Simulation summary

Heusler AlFe2V (biaxial ε∥ = +2%, (110) plane) was studied in SevenNet-l3i5 (machine-learned potential), where its lowest optical phonon frequency at Γ (imaginary shown as negative) equals 194.0 cm⁻¹.